Computed values

magnesium mercury sulfide (MgHg<sub>2</sub>S<sub>3</sub>) [No. 36]
functional: r2SCAN
volume: 24.8 Å³ per atom

Ga<sub>3</sub>Al<sub>3</sub>B<sub>2</sub>P<sub>8</sub> [No. 160]
functional: r2SCAN
remark: without LO-TO splitting
highest zone-center phonon: 757 cm⁻¹

antifluorite Mg<sub>2</sub>Si, +2% isotropic strain within the (001) plane
functional: HSE06
calculated band gap: 0.45 eV
observed: unstrained Mg2Si (cubic, Fm-3m): band gap = 0.77 eV

SrCa2Al2As4 [C2/m]
functional: HSE06
calculated band gap: 0.92 eV